Task: estimate the r²SCAN+rVV10 result for the Mo/o-Hf₀.₅Zr₀.₅O₂/Mo stack in short circuit ((001)-oriented Pca2_1 film, (110)-oriented metal) (8 cation planes thick, ordered alloy, bcc Mo strained to fit the film, abrupt single-domain model, polarization counted from cubic fluorite, polarized from bottom to top, with one added O atom in the top electrode, one per 79 Å², neutral cell, planes counted from the interface that the polarization points away from) (remark: not checked against measurements).
Answer: polar cation–anion off-centring along the film normal in cation layer 2 0.27 Å, polar cation–anion off-centring along the film normal in cation layer 3 0.28 Å, polar cation–anion off-centring along the film normal in cation layer 4 0.29 Å, polar cation–anion off-centring along the film normal in cation layer 5 0.29 Å, polar cation–anion off-centring along the film normal in cation layer 6 0.29 Å and polar cation–anion off-centring along the film normal in cation layer 7 0.29 Å

Task: estimate the r²SCAN+rVV10 result for the TaN/o-Hf₀.₅Zr₀.₅O₂/TaN stack in short circuit ((001)-oriented Pca2_1 film, Ta-terminated (111) electrodes) (8 cation planes thick, ordered alloy, rock-salt TaN strained to fit the film, abrupt single-domain model, polarization counted from cubic fluorite, with 1/2 O removed and 1/2 N added for each outermost cation at its top interface, polarized away from the top interface, planes counted from the interface that the polarization points away from) (remark: not checked against measurements; an electrode reconstructed).
Answer: polar cation–anion off-centring along the film normal in cation layer 2 0.29 Å, polar cation–anion off-centring along the film normal in cation layer 3 0.31 Å, polar cation–anion off-centring along the film normal in cation layer 4 0.31 Å, polar cation–anion off-centring along the film normal in cation layer 5 0.31 Å, polar cation–anion off-centring along the film normal in cation layer 6 0.32 Å and polar cation–anion off-centring along the film normal in cation layer 7 0.31 Å